Computed values

I-doped Pd(111) (one substitutional I in the topmost layer), I shifts off the site during geometry optimization by rev-vdW-DF2 → height of I above the clean surface's top atoms 0.87 Å, displacement of I from the lattice site 0.87 Å, distance from I to the nearest Pd 2.89 Å, Bader charge of I 0.04 e, largest displacement of a host atom 0.02 Å
I in place of one Ru atom 2.1 Å below the Al/Ru-terminated RuAl(110) surface by rev-vdW-DF2 → height of I above the clean surface's top atoms -1.79 Å, displacement of I from the lattice site 0.36 Å, distance from I to the nearest Ru 2.64 Å, distance from I to the nearest Al 2.73 Å, Bader charge of I -0.49 e, largest displacement of a host atom 0.68 Å
I substituting for one Rh atom at a depth of 2.2 Å in Rh(111) by rev-vdW-DF2 → height of I above the clean surface's top atoms -1.92 Å, displacement of I from the lattice site 0.24 Å, distance from I to the nearest Rh 2.65 Å, Bader charge of I 0.46 e, largest displacement of a host atom 0.18 Å
single I-for-Ti substitution 4.5 Å deep in the Si-terminated C49-TiSi2(021) slab, axes a < c < b, I relaxes off the site by rev-vdW-DF2 (remark: the real surface would probably be partly covered by its own adatoms; a host atom moved far off its site; metastable, as a structure with a displaced host atom lies over 1 eV lower) → height of I above the clean surface's top atoms -3.43 Å, displacement of I from the lattice site 1.08 Å, distance from I to the nearest Si 2.58 Å, distance from I to the nearest Ti 3.00 Å, Bader charge of I -0.42 e, largest displacement of a host atom 1.39 Å
one I atom filling a single Ni vacancy 2.1 Å beneath the Al/Ni-terminated (110) facet of NiAl by rev-vdW-DF2 (remark: metastable, as a structure with a displaced host atom lies over 1 eV lower) → height of I above the clean surface's top atoms -1.53 Å, displacement of I from the lattice site 0.61 Å, distance from I to the nearest Ni 2.55 Å, distance from I to the nearest Al 2.71 Å, Bader charge of I -0.92 e, largest displacement of a host atom 0.80 Å
I-doped Cu(111) (one substitutional I in the topmost layer), I shifts off the site during geometry optimization by rev-vdW-DF2 → height of I above the clean surface's top atoms 1.55 Å, displacement of I from the lattice site 1.55 Å, distance from I to the nearest Cu 2.97 Å, Bader charge of I -0.28 e, largest displacement of a host atom 0.04 Å